Simulation summary

Calculations on the reaction [C5H7O2]* + HfCp2Cl2 → Cl* + [C5H7O2]Hf(C5H5)2Cl* (HfCp2Cl2 = dichlorobis(cyclopentadienyl)hafnium) at a full inhibitor layer of acetylacetone (enol) (bound by Hacac → C5H7O2* + ½ H2; 2.7 per nm²) on bare Cu(111) slab (cell footprint 1.48 nm²) with r²SCAN+rVV10 (remark: not checked against measurements; a higher saddle may lie on the way; an unconfirmed saddle) yield an apparent activation energy relative to the separated reactants of -0.01 eV and an energy barrier with respect to the adsorbed state of 0.83 eV. Calculations on GeCl<sub>4</sub> adsorbate on the (101) surface of α-cristobalite SiO<sub>2</sub> bearing 2.4 Me3SiO– and 2.4 OH groups per nm² (0.61 intact molecules per nm²) with r²SCAN+rVV10 (remark: distant slab atoms move, so it may depend on the cell's size; one of several forms of this termination) yield a smallest interatomic distance between non-bonded adsorbate Cl and surface H atoms of 2.90 angstrom and a largest change in Ge–Cl bond distance upon adsorption of 0.008 angstrom. With PBE0-D3(BJ)/SMD//B3LYP-D4, we obtain for the rupture of the Si–N bond of Si(NHSiH<sub>3</sub>)<sub>2</sub>F-NHSiH<sub>3</sub> (a molecular model of silicon nitride) by a water molecule aided by the H<sub>2</sub>PO<sub>4</sub>⁻ anion under aqueous conditions (3 additional explicit water molecules, 1 M etchant, associative pathway, not the lowest path found) (remark: this method missed its lab check; ωB97M-V's Si-N barriers are far below those from measured etch rates) an activation free energy at 25 °C (largest rise from the reactants or any earlier minimum) of 43.4 kJ mol⁻¹. With r²SCAN + a Boltzmann size-effect model, we obtain for half-Heusler MgCuSn ((111) single crystal, in-plane transport perpendicular to [10-1], fully diffuse surface scattering (p = 0)) (remark: not checked against measurements; its bulk resistivity comes from a calculation that missed its lab check) a line resistivity at 295 K (5 nm CD, aspect ratio 1) of 26.4 μΩ·cm, a line resistivity at 295 K (10 nm CD, aspect ratio 1) of 16.0 μΩ·cm and a line resistivity at 295 K (20 nm CD, aspect ratio 1) of 10.7 μΩ·cm. With scalar-relativistic r²SCAN, we obtain for a single gas-phase pair of neutral Sc and Rh atoms (for the lowest state found, signed by the polarity of the rhodium end) a dipole at 0.6 Å internuclear separation of -2.50 D, a dipole at 0.7 Å internuclear separation of -1.38 D, a dipole at 0.8 Å internuclear separation of -1.48 D, a dipole at 0.9 Å internuclear separation of -2.51 D, a dipole at 1 Å internuclear separation of -3.47 D and a dipole at 1.1 Å internuclear separation of -4.02 D. With r²SCAN with a full core hole, we obtain for a hydroxyl's O at interstitial H (charge +1) in a-InGaZnO<sub>4</sub> (cooling rate 3 K/ps) (remark: such values missed their lab check; a learned potential made the glass; most sites include a lasting rearrangement of the glass) an O K-edge NEXAFS centroid position over 528–548 eV, highest among 15 sites, after broadening by 1 eV and aligning to the peak measured for ZnO of 539.66 eV, a 1σ width of the distribution of O K-edge spectral centroids over 15 absorbing sites of 0.24 eV, a mean shift of the O K-edge absorption onset relative to the same atom in the defect-free structure (15 sites) of 1.76 eV, a change in onset energy of an atom's O K-edge absorption on introducing the defect, lowest of 15 sites of 1.29 eV, an O K-edge absorption onset shift relative to the same atom without the defect, maximum over 15 sites of 2.36 eV and an O K-edge NEXAFS onset shift scatter (1σ, N = 15 sites) of 0.32 eV. Calculations on the reaction In(SCH3)3* + 3 H* (on O) → In vacancy holding 3 H + In(SCH3)3(g) at a top In atom (originally bonded to 5 O) on clean In<sub>2</sub>O<sub>3</sub>(111), bixbyite (D5_3) structure (simulation cell with a 1.78 nm² cross-section parallel to the surface) with RPBE//r²SCAN+rVV10 (remark: not checked against measurements; a state may be metastable) yield an energy required for desorption of the etch product of 1.00 eV. With HSE06 ΔSCF on r²SCAN geometries, we obtain for an In atom (with a share of the trapped electrons; neighbours O at 2.08, 2.15, 2.24, 2.41 and 2.48 Å; nearest metal Ga at 2.58 Å; 1.77 Å from the defect) at an O vacancy holding one H (charge -1; as H on metal; the missing O was bonded to 1 In and 3 Zn; nearest metals Ga at 1.5 Å, In at 1.8 Å, Zn at 2.5 Å, Zn at 2.6 Å and Zn at 3.3 Å) in amorphous In-Ga-Zn oxide (In:Ga:Zn = 1:1:4) (remark: not checked against measurements; a learned potential made the glass; metals trap two of the electrons, and in HSE06 such forms are almost never as stable as charge +1; without the cell's charged background, about 0.2 eV higher per unit of positive charge) an In 3d core-level shift (CLS) from the mean In binding energy in the pristine film of -0.63 eV. Calculations on *SiFN(CH<sub>3</sub>)<sub>2</sub> → *N(CH<sub>3</sub>)<sub>2</sub> + *SiF on the Si-terminated (112) facet of tetragonal-phase MoSi<sub>2</sub> with rev-vdW-DF2 yield a N-Si separation at the saddle point for the dissociating bond of 2.50 angstrom, a transition-state imaginary-mode wavenumber with immobile slab atoms, sign dropped of 59 cm-1, a net Bader charge of the adsorbate at the transition state of -0.73 e and a zero-point energy contribution to the forward activation barrier of -0.04 eV. With HSE06 hybrid DFT, we obtain for an O vacancy near the interface of amorphous Al2O3 on amorphous SiO2 (1.7 Å into the amorphous SiO2 from interface 1, at a site bonded to 2 Si) (remark: one site in one model; not converged with the cell's size; this method missed its lab check) a disproportionation energy U_eff for 2 D^q → D^(q+1) + D^(q−1), q = +1 of -0.75 eV. Calculations on an adlayer of OH on Al/Co-terminated CoAl(110) (0.91 nm² cell) with RPBE//rev-vdW-DF2 (remark: not checked against measurements; the surface itself rearranges) yield an E<sub>form</sub> per adsorbate (mean, 17.6 nm⁻², reference states H<sub>2</sub>O(g), H<sub>2</sub>(g)) of -0.18 eV. Calculations on amorphous Si2N2O with 1.7 NH2, 3.4 OH and 3.4 NH per nm² with HSE06//r²SCAN+rVV10 (remark: one small patch, and a learned potential made the glass; the surface is metastable, as it has a lower form; a thin slab's edges, which may be those of its other face) yield an absolute VBM position (vacuum level = 0) of -6.24 eV. Calculations on polar orthorhombic (Pca21) HfO2 with N on 6.25% of the anion sites and compensating vacancies on 3.12% of the O sites (stress-free, Hf32O58N4 cell) with DFT (PBEsol) (remark: not checked against measurements) yield a mean high-frequency relative permittivity of 5.33. Calculations on an H atom (neighbours Zn at 1.83 Å (which has 3 O), In at 1.95 Å (4 O), In at 2.16 Å (5 O); nearest O at 2.72 and 2.75 Å) at an O vacancy holding one H (charge +1; as H on metal; the missing O was bonded to 2 In and 2 Zn; nearest metals Zn at 1.9 Å, In at 2.1 Å, In at 2.3 Å, Zn at 2.9 Å and Zn at 3.5 Å) in amorphous In-Zn-O with In:Zn = 1:2 with HSE06 on r²SCAN geometries (remark: such values missed their lab check, which had only other elements; a learned potential made the glass; the sign means little, as η is near 1) yield a ²H quadrupole coupling C_Q (eQV_zz/h) of 0.034 MHz and an EFG asymmetry parameter η of 0.93. Calculations on the reaction PH3(g) → PH2* + H* (dissociative adsorption; PH2 goes to the Ga atom and H to the P atom) at the two atoms of one dimer (bare Ga and bare P) on bare GaP(001)(2×4) mixed-dimer surface (cell cross-section 2.36 nm² parallel to the surface) with r²SCAN+rVV10 yield a d(P–Ga) at the TS (bond formed) of 2.40 angstrom, a d(H–P) at the TS (bond formed) of 1.79 angstrom, a d(P–H) at the TS (bond cleaved) of 1.67 angstrom and a lower bound on ν‡ (imaginary mode, absolute value) of 952 cm-1. Calculations on an O atom (bonded to 1 In, 1 Ga and 2 Zn; 3.71 Å from the defect) at interstitial H (charge +1; as a hydroxyl; nearest metals Zn at 2.4 Å, Zn at 2.5 Å, Zn at 2.7 Å, Ga at 2.9 Å and In at 2.9 Å) in amorphous indium gallium zinc oxide with an atomic ratio of In:Ga:Zn = 1:3:6 with r2SCAN meta-GGA (remark: such values missed their lab check; a learned potential made the glass) yield a ¹⁷O quadrupole coupling constant (C_Q) of 2.56 MHz and an EFG asymmetry parameter η of 0.65. Calculations on an extra Sb atom in amorphous Si2N2O (charge 0, mean over cells) with r2SCAN meta-GGA (remark: a learned potential made the glass; the guest binds to a flaw of the glass in some cells) yield a QTAIM charge of Sb at the start of migration of 0.55 e, a total magnetization at the starting point of the migration path of 1 μ_B, a nearest-neighbor distance of Sb in the initial state of migration of 2.10 angstrom and a strain energy of the glass in the initial state of migration of 3.10 eV. With transition-state theory on r²SCAN+rVV10, we obtain for bis(cyclopentadienyl)ruthenium adsorbed on a full inhibitor layer of butylphosphonic acid (bound by BuPO3H2 → PC4H10O3* + ½ H2; 5.6 per nm²), less one molecule per cell, on clean (100) surface of TiN (cell footprint 1.78 nm²) (remark: not checked against measurements; with estimated vibrations) a molecular desorption activation energy from the local Arrhenius slope at 250 °C of 0.50 eV, a log10 of the frequency factor for molecular desorption in s⁻¹ at 250 °C of 16.3, a log10 of the first-order rate constant for molecular desorption in s⁻¹ at 150 °C of 10.3, a log10 of the first-order rate constant for molecular desorption in s⁻¹ at 250 °C of 11.4 and a log10 of the first-order rate constant for molecular desorption in s⁻¹ at 350 °C of 12.2. Calculations on a supported Ru_2 cluster on 1L PtSe<sub>2</sub> (1T polytype) with r²SCAN+rVV10 (remark: this method missed its lab check; reactions weren't searched for, so a lower one may exist) yield an energy of a surface-bond-breaking form relative to the ground-state intact form of -1.62 eV. Calculations on the V<sub>Si</sub>-Cl<sub>C</sub> associate in 4H-SiC (4H polytype, charge +1, spin 1, on the hexagonal site of Si and the quasi-cubic site of C, about Cs symmetry, nucleus: Si with 4 C at 1.83 to 1.91 Å, 1.83 Å from the atom with the most spin, mean of 4 alike) with HSE06 hybrid DFT yield a N↑ − N↓ in the atom's Voronoi cell of 0.010 electrons, a local s-channel spin population (PAW-sphere projection) of -0.003 electrons, a p contribution to the site's PAW-sphere spin magnetisation of -0.005 electrons and a d-projected spin magnetization within the atom's PAW sphere of 0.009 electrons. With r²SCAN + a Boltzmann size-effect model, we obtain for D022 Al3V [I4/mmm] ((110) top surface, current in that plane and perpendicular to [1-11], single crystal with fully diffuse surfaces, D022 structure) (remark: not checked against measurements; its bulk resistivity comes from a calculation that missed its lab check) an electrical resistivity as a 5 nm thin film at 295 K of 128 μΩ·cm, an electrical resistivity as a 10 nm thin film at 295 K of 87.6 μΩ·cm and an electrical resistivity as a 20 nm thin film at 295 K of 63.6 μΩ·cm. With r²SCAN-D4//ωB97X-D3(BJ), we obtain for the gas-phase dissociative ionization e⁻ + SbCl2(NHMe) → SbCl(NHMe) + Cl⁺ + 2 e⁻ (remark: not checked against measurements) a thermochemical threshold E<sub>th</sub>(0 K) of 16.54 eV. Calculations on the gas-phase reaction HfI → Hf + I with a collision-limit estimate on CCSD(T)//PBE0-D3(BJ) (remark: not checked against measurements; spin-orbit coupling is treated only roughly) yield a log10 k<sub>∞</sub> (s⁻¹), upper bound, 200 °C of -20.1, a log10 k<sub>∞</sub> (s⁻¹), upper bound, 300 °C of -14.1 and a log10 k<sub>∞</sub> (s⁻¹), upper bound, 400 °C of -9.9. With r2SCAN meta-GGA, we obtain for the point defect W<sub>Hf</sub> in monoclinic HfO<sub>2</sub> (net magnetization 1 μB (q = +1), 2 μB (q = 0)) (remark: such barriers missed their lab check, and real ones can be far lower) a classical barrier for electron capture at charge state +1 (configuration-coordinate diagram) of 0.23 eV and a Marcus barrier for electron capture in charge state +1 of 0.22 eV. Calculations on the abstraction reaction WOF<sub>4</sub> + H → WOF<sub>3</sub> + HF in the gas phase with transition-state theory with Eckart tunneling on PBE0-D3(BJ)//ωB97X-D3(BJ) (remark: not checked against measurements; strong spin-orbit coupling is left out) yield a log10 rate constant (cm3 molecule-1 s-1, 100 °C, high-P limit) of -16.9, a log10 rate constant (cm3 molecule-1 s-1, 200 °C, high-P limit) of -15.8, a log10 rate constant (cm3 molecule-1 s-1, 300 °C, high-P limit) of -15.0 and a log10 rate constant (cm3 molecule-1 s-1, 400 °C, high-P limit) of -14.3. Calculations on the gas-phase dissociative electron attachment e⁻ + SiCl4(NHMe2) → SiCl3(NHMe2)⁻ (as loosely held pieces) + Cl with ωB97M-V//ωB97X-D3(BJ) (remark: not checked against measurements) yield a thermochemical threshold E<sub>th</sub>(0 K) of 1.50 eV. Calculations on a Cl atom (in Cl5Si2; bonded to Si; accepting an H bond from O; Cl-Si 2.10 Å; one of 2 alike) of the adsorbed product of the step O-H* + Si2Cl6 → O-Si(SiCl3)Cl2* + HCl (SiCl3 = trichlorosilyl) on hydroxylated alpha-phase Al<sub>2</sub>O<sub>3</sub> (0001) with 15.3 × 10¹⁴ bridging OH groups per cm² (adsorbed at an areal density of 0.73/nm²) with PBEsol ΔSCF on r²SCAN+rVV10 geometries (remark: its lab check passed, but had no case like this; the product may have lower forms) yield a binding energy E<sub>b</sub> of the chlorine 2p3/2 level with respect to the vacuum level of the surface without adsorbates (calibrated to one measured line) of 203.33 eV. Calculations on the reaction AlMe2(OiPr) → AlMe(OiPr)* + Me* (AlMe2(OiPr) = isopropoxodimethylaluminium) at a full inhibitor layer of acetic acid (bound by AcOH → C2H3O2* + ½ H2; 7.4 per nm²), less one molecule per cell, on bare W(110) (1.48 nm² cell, gas at 10 Pa) with transition-state theory on rev-vdW-DF2//r²SCAN+rVV10 (remark: not checked against measurements; from a constrained structure, not a true saddle; the inhibitors move aside, over an unknown barrier; with estimated vibrations) yield an E<sub>a</sub>(from adsorbed state, 250 °C) in the Arrhenius rate law of 1.72 eV, a log10 of the rate constant from the adsorbed state in s⁻¹ at 250 °C of -5.9, a log10 of the reverse rate constant in s⁻¹ at 250 °C of -5.1 and a lg of the reactive collision probability at the surface at 250 °C of -21.0. Calculations on the F<sub>i</sub>-Au<sub>Si</sub> associate in c-Si (charge +1, spin 1/2, about Cs symmetry, nucleus: Si with 3 Si at 2.34 Å and 1 Au at 2.46 Å, with the most spin) with PBEsol on HSE06 geometries yield a N↑ − N↓ in the atom's Voronoi cell of 0.203 electrons. With PBE0-D3(BJ)//ωB97X-D3(BJ), we obtain for SiFI3 → SiFI2 + I (gas phase) (remark: not checked against measurements) a BDE at 0 K of 2.96 eV. With optB88-vdW//rev-vdW-DF2, we obtain for CHCHCHCHC adsorbed on Si-terminated ZrSi2(021) (axes c < a < b) (remark: the same calculation in rev-vdW-DF2 missed its lab check) a formation energy w.r.t. CH<sub>4</sub>(g) + H<sub>2</sub>(g) of 5.32 eV. With LAK on r²SCAN geometries, we obtain for a Zn atom (bonded to 5 O; 2.75 Å from the defect) at an O vacancy holding one H (charge -1; as H on metal; the missing O was bonded to 3 Ga; nearest metals Ga at 1.8 Å, Ga at 1.9 Å, Ga at 2.3 Å, Zn at 3.1 Å and Zn at 3.2 Å) in amorphous Ga-Zn oxide (Ga:Zn = 1:1) (remark: such values missed their lab check; a learned potential made the glass; metals trap two of the electrons, and in HSE06 such forms are almost never as stable as charge +1) a ⁶⁷Zn NMR quadrupolar coupling parameter C_Q of 13.6 MHz.